Calculated properties

DFT (PBEsol) gives Zr₂SnC MAX phase a bulk modulus B_0 of 140 GPa.